ZrPd2Cu (I4/mmm) by DFT (r2SCAN) → density 9.849 g/cm³, mean distance to the nearest neighbour 2.791 Å, lattice constant a 3.978 Å, lattice constant c 7.834 Å, mean distance from the Cu site to its 12 nearest neighbours 2.798 Å
SrAl2Te4 (Cccm) by DFT (PBEsol) (remark: without LO-TO splitting) → highest zone-center phonon 353 cm⁻¹
Ga3Al2N5 (Imm2) by PET-OMat-S (machine-learned potential) → volume 11.3 Å³ per atom
Ga3NPSb (P3m1), external pressure of 4 GPa by MACE-MPA-0 (machine-learned potential) → lowest optical phonon at the zone centre (negative if imaginary) 31.48 cm⁻¹